AlTaO4 (space group Cmmm) | DFT (r2SCAN) | static ε_r 43.3
tetradymite-type Sb₂Te₂Se | r2SCAN+rVV10 | largest principal value of the lattice thermal conductivity tensor at 300 K from r²SCAN with van der Waals interactions 2.5 W/(m K)
TaZrC₂ (space group R3̄m, No. 166) | the bands' velocities (r2SCAN, with PBEsol's spin-orbit correction) | unscreened plasma frequency (r2SCAN, spin-orbit corrected where applicable) 6.21 eV
MoTa₂SnSe₃S₃ (space group P1̄, No. 2) | DFT (r2SCAN) | rigidity modulus 44 GPa | elastic modulus 108 GPa
Tm₃CaHO₂F₆ (space group P2₁/m, No. 11) | DFT (r2SCAN) | B_0 102 GPa
CeHf7O16 (space group P2), temperature: 300 | Boltzmann equation in PET-OMat, on a structure that the potential relaxed and DFT didn't | orientationally averaged κ_ph at T = 300 K from the BTE with MLIP force constants 6.24 W/(m K) | BTE-calculated κ_latt in the direction of easiest heat flow at 300 K (ML interatomic potential) 7.71 W/(m K) | LTC in the most thermally resistive direction at 300 K from the phonon Boltzmann equation with MLIP force constants 3.93 W/(m K) | MLIP-based Boltzmann-transport lattice thermal conductivity anisotropy (highest/lowest direction) at 300 K 1.96 | directionally averaged lattice thermal conductivity κ_L of the isotopically pure crystal at 300 K from the phonon BTE with an ML potential 6.26 W/(m K) | mean relative phonon linewidth at 300 K (BTE, machine-learning potential) 1.83 %
In₆Pt₂Ni (space group I4/mmm, No. 139) | DFT (r2SCAN) | B_0 102 GPa
BiAl₂Sb (space group I4̄2d, No. 122), (110) slab | r2SCAN+rVV10 | ionization potential (IP) 4.79 eV
Mg2B2N (space group R-3m), (10-11) surface | DFT (r2SCAN) | surface energy γ 1.03 J m-2
V₂Ru₃O₁₀ (space group P4₂/mnm, No. 136) | DFT (r2SCAN) | cell volume per atom 10.2 Å3/atom
SnGeTe₂ (space group R3m, No. 160) | r2SCAN+rVV10 | ΔH_f -0.15 eV/atom
AlHf₂N MAX phase, spin-orbit: if heavy | Ziman's formula (on r2SCAN's electron-phonon coupling, with PBEsol's spin-orbit correction) | d ln ρ_e-ph/dT at T = 300 K (r2SCAN, SOC-corrected where applicable) 0.400 % per K